Simulation summary

With DFT-r2SCAN, we obtain for La2NiGe2 (C2/m) a Ge 4s PDOS per atom integrated over occupied states of 1.4, an occupied Ge 4s band centre relative to EF of -8.34 eV, a Ge 4p PDOS per atom integrated over occupied states of 2.9 and an occupied Ge 4p band centre relative to EF of -2.31 eV.